DFT results

Within r2SCAN, a Ge dangling bond (backed by three O) with added NH2 near the interface of GeO2 on Ge(001) (3.6 Å into the amorphous GeO2 from interface 2) (remark: one site in one model; shallow levels aren't counted; a lower structure may be missing) is found to have a Fermi-level-independent charge state within the band gap of Ge of 0.00 e.